Relaxed structures from a DFT study of the reaction AlCl3* → AlCl2* + Cl* on Al/Ir-terminated IrAl(110) precovered with 9.8 F per nm²

They can include metastable forms and reference structures, such as a clean host or a free molecule. Learned potentials proposed many of the starting structures, and made any amorphous part.

A slab (Al32F10Ir32), relaxed in rev-vdW-DF2 with the first 32 atoms held:
74
Lattice="10.4141 0 0 -3.4714 9.8185 0 0 0 25" pbc="T T F"
Ir 0.868 1.227 6
Al 3.471 1.227 6
Ir 6.075 1.227 6
Al 8.678 1.227 6
Al 0 3.682 6
Ir 2.603 3.682 6
Al 5.207 3.682 6
Ir 7.81 3.682 6
Ir -0.868 6.136 6
Al 1.736 6.136 6
Ir 4.339 6.136 6
Al 6.943 6.136 6
Al -1.736 8.591 6
Ir 0.868 8.591 6
Al 3.471 8.591 6
Ir 6.075 8.591 6
Al 0 0 8.126
Ir 2.603 0 8.126
Al 5.207 0 8.126
Ir 7.81 0 8.126
Ir -0.868 2.455 8.126
Al 1.736 2.455 8.126
Ir 4.339 2.455 8.126
Al 6.943 2.455 8.126
Al -1.736 4.909 8.126
Ir 0.868 4.909 8.126
Al 3.471 4.909 8.126
Ir 6.075 4.909 8.126
Ir -2.603 7.364 8.126
Al 0 7.364 8.126
Ir 2.603 7.364 8.126
Al 5.207 7.364 8.126
Ir 0.876 1.216 10.214
Al 3.495 1.24 10.227
Ir 6.059 1.249 10.223
Al 8.711 1.188 10.155
Ir 2.553 3.724 10.216
Al 5.188 3.677 10.215
Ir 7.819 3.667 10.221
Ir -0.877 6.132 10.194
Al 6.949 6.136 10.198
Al 1.73 6.151 10.229
Ir 4.306 6.16 10.235
Ir 0.842 8.617 10.193
Ir 6.069 8.556 10.231
Al -0.009 3.677 10.286
Al -1.766 8.611 10.308
Al 3.454 8.618 10.262
Ir 5.948 4.997 12.128
Ir 2.502 0.164 12.23
Ir 7.745 0.156 12.172
Ir 9.409 2.349 12.161
Ir 4.101 2.639 12.179
Ir -2.53 7.206 12.228
Ir 2.416 7.529 12.211
Ir 0.728 5.08 12.251
Al -0.064 7.542 12.446
Al 8.636 4.791 12.532
Al 6.746 2.504 12.635
Al 1.595 2.575 12.642
Al 5.123 7.502 12.607
Al 3.466 5.061 12.774
F 7.472 3.871 13.814
F 3.968 6.615 13.84
F 6.392 7.902 13.784
Al 2.251 9.664 13.791
F 9.614 0.731 13.923
F 5.661 1.762 13.967
F 2.206 4.691 13.985
F 0.485 9.617 13.967
Al 0.887 0.345 14.161
F 1.3 2.129 14.415
F 2.931 9.212 15.244
F -2.212 9.316 15.528
